Computed values

| crystal | symmetry | method | incompressibility [GPa] |
|---|---|---|---|
| ordered Ga<sub>0.5</sub>Al<sub>0.5</sub>P<sub>0.25</sub>Sb<sub>0.75</sub> | R3m, No. 160 | DFT (PBEsol) | 57 |
| magnesium indium sulfide | P-42m, No. 111 | BLYP | 32 |
| LaYCd<sub>2</sub> | Fm-3m, No. 225 | PET-OMat-S (machine-learned potential) | 45 |
| ordered AuIn<sub>0.75</sub>Ga<sub>0.25</sub>O<sub>2</sub> | P-3m1, No. 164 | PET-MAD-S 1.6 (machine-learned potential) | 145 |
| RbZnP | P6<sub>3</sub>/mmc, No. 194 | MACE-MPA-0 (machine-learned potential) | 34 |
| Cu<sub>4</sub>Co<sub>4</sub>Pt<sub>2</sub>MnNi | I4/mmm, No. 139 | MACE-MPA-0 (machine-learned potential) | 165 |
| TiAlCo<sub>4</sub> | F-43m, No. 216 | MACE-MPA-0 (machine-learned potential) | 193 |
| ordered Ba<sub>2</sub>Zn<sub>0.75</sub>Cd<sub>0.25</sub> | C2/m, No. 12 | DFT (PBEsol) | 16 |
| Al1 As3 B1 In1 | Cm | DFT (PBEsol) | 79 |
| RbAuTeSe<sub>2</sub> | C2/c, No. 15 | PET-OMat-S (machine-learned potential) | 12 |
| ThSeF2 | Pmmn | DFT (PBEsol) | 114 |
| BaCoIrO<sub>6</sub> | P312, No. 149 | PET-OMat-S (machine-learned potential) | 92 |